First-principles data

1. ordered GaSbS1.5Te1.5 (R-3m, rhombohedral): r²SCAN+D3(BJ) V/N 25 Å3/atom
2. Sr2ZnCd3Sn2Si2 (C2): DFT-r2SCAN V/N 25 Å3/atom